Calculated properties

When a freestanding NW (wire axis ∥ [110], D = 1.67 nm) of Rh in Fm-3m, #225 (43-atom repeat unit) is calculated with r2SCAN (remark: this method missed its lab check on elements' work functions; magnetic here, unlike the bulk, perhaps spuriously), the work function is 4.88 eV.